Computed values

compound; space group; system; method; calculated E_gap [eV]; measured
LiCl; No. 186; -; HSE06@PBE; 7.30; LiCl (phase not stated): band gap 9.4 eV (minimum gap)
WS2; -; two-dimensional crystal, in-plane ε_xx = ε_yy = +1.5%; SCAN; 1.58; -
GeNiSi; No. 216; biaxially strained by +1% in the (001) plane; PBEsol; 0.00; -
TaVMoO8; Cm; -2% uniaxial strain along [001]; r²SCAN+rVV10; 1.42; -